DFT results

optB88-vdW gives the (100) surface of ZnAl [P4/nmm] (7.0 Å film) a work function of 4.2 eV. DFT (PBEsol) predicts that substitutional Na on the vanadium site in paramontroseite VO₂ (site fraction 1/8) has an energy of substitution of 2.1 eV.